formula, symmetry, case, functional, remark, result
Sc₂CdO₄, "R3m, rhombohedral", -, PBEsol, -, energy of formation -2.8 eV/atom
ordered In₀.₄Ga₀.₂Al₀.₄P, "R3m, rhombohedral", -, rVV10, doubtful: it includes the strain energy of another functional's geometry, energy of formation -0.4 eV/atom
ordered GaP₀.₈Sb₀.₂, "I-4m2, tetragonal", -, PBEsol, -, energy of formation -0.3 eV/atom
hexagonal-diamond Ge, P63/mmc, +3% shear strain between [0001] and [11-20], BEEF-vdW, -, energy relative to the unstrained cell 2.439 meV/atom; shear stress 1.069 GPa
ZrZnCoAl, "F-43m, cubic", -, PBEsol, -, lowest optical phonon at the zone centre (negative if imaginary) 129.5 cm⁻¹
ordered In₀.₅Ga₁.₅Se₂Te, "Cm, monoclinic", -, CAM-B3LYP+SOC, -, theoretical band gap 3.9 eV
NiCu₂, "I4/mmm, tetragonal", at the lattice parameters of NiAu₂, PET-OMat-S (machine-learned potential), without LO-TO splitting, top optical phonon 141 cm-1
SrFeN, "P4/nmm, tetragonal", -, HSE06, -, theoretical band gap 0.0 eV
PdAg₇, "Fm-3m, cubic", -, HISS, -, volume 17 Å³/atom
RhCuTe₄, "P2/m, monoclinic", +1.6% uniaxial strain parallel to [100], HSEsol, -, theoretical band gap 0.0 eV
SnSi₆C, "P-42m, tetragonal", -, BLYP, -, volume 20 Å³/atom
Ca₃Pt₄Zn, "I4/mmm, tetragonal", -, r²SCAN+D3(BJ)-ATM, -, energy of formation -0.8 eV/atom
AgGaGeSe₄, "I-4, tetragonal", -, WC, -, bulk modulus 37 GPa
Fe₅Al₄Si, "P4/mmm, tetragonal", +1.5% (110) biaxial strain, PBEsol, -, lattice constant a 2.822 Å; lattice constant c 14.38 Å; density 6.020 g/cm³; mean distance to the nearest neighbour 2.426 Å; shortest distance from Fe to its first shell of neighbours 2.363 Å; longest distance from Fe to its first shell of neighbours 2.960 Å
Sn2GeSi5, P-42m, -, SCAN, -, mean electron mass 0.14 m_e
CaCdGa₃, "I-4m2, tetragonal", -, PBEsol, -, density of states within about 0.2 eV of the Fermi level 0.211 states/eV per atom; shear modulus (Hill average) 32.72 GPa; Young's modulus (Hill average) 82.57 GPa; elastic constant C11 90.86 GPa; elastic constant C12 39.37 GPa; elastic constant C13 33.39 GPa
Ba3GeO5, P-43m, -, MS1, -, mean electron mass 0.43 m_e
Cu₂ZnBr₄, "P-42m, tetragonal", under 1.5 GPa, GFN1-xTB (tight binding), -, lowest optical phonon at the zone centre (negative if imaginary) 53.67 cm⁻¹
La₂LuAlO₆, "P2₁/c, monoclinic", -, r²SCAN+D3(BJ)-ATM, doubtful: it includes the strain energy of another functional's geometry, energy of formation -3.7 eV/atom
MgSn₂Se₃, "P-3m1, trigonal", -, HSE06, -, theoretical smallest direct gap 0.322 eV
IrNi₂InC, "P4/mmm, tetragonal", -, HSE06, -, volume 12 Å³/atom
MgCdZnO₃, "P-3m1, trigonal", "[0001] axis strained by -3%, remaining dimensions unchanged", PBEsol, -, lowest optical phonon at the zone centre (negative if imaginary) 64.61 cm⁻¹
Hf2CAs, R3m, -, r2SCAN, -, phonon-limited resistivity at 300 K 42 μΩ cm
GaSeCl, P21/m, -, rVV10, -, energy of formation -0.9 eV/atom